crystal, symmetry, system, method, remark, electron effective mass [mₑ]
SiAsS, "P1̄, triclinic", "two-dimensional crystal, 1L", HSE06+D3, -, 0.31
SrPbScBiO₆, "R3, rhombohedral", -, DFT-r2SCAN, -, 0.63
ordered MgTe₀.₇₅S₀.₂₅, "Cm, monoclinic", -, LAK, -, 0.30
Fr₂NiHF₃, "Fmm2, orthorhombic", -, DFT-HSE06, -, 1.72
Sn₃ZnO₄, "Amm2, orthorhombic", "two-dimensional crystal, number of layers: 3", r²SCAN+D3(BJ), doubtful, 0.79
Ag₆AsPO₈, "R3, rhombohedral", -, DFT-PBEsol, -, 0.78
BeZnSiGeAs₄, "I4̄, tetragonal", -, DFT-HSE06, -, 0.31
Cd4ZnHgTe6, P1, -, DFT-r2SCAN, -, 0.07